Calculated properties

- Bi1 O6 V1 Zn2 (P-1, #2): DD-r²SCANH with spin-orbit coupling excess of the least direct gap over the band gap by DD-r2SCANH 0.03 eV